{"compound": "bixbyite-phase Y2O3(111) after hydroxylation, with 3.1 OH/nm² in bridging positions", "system": "surface Y atom (bonded to 5 O, and to Cl of the adsorbate; 1.5 Å below the adsorbate-free surface's top heavy atom) beside reacted MoO2Cl2 (split into ClMoO2 (on O and Y) and Cl (on Y)), adsorption density 0.52 nm⁻²", "method": "HSE06 ΔSCF on r²SCAN+rVV10 geometries", "remark": "its lab check passed, but had no case like this; other products may be lower; less sure for a transition metal in a compound", "Y 3d5/2 core-level shift with respect to the substrate line [eV]": 0.50}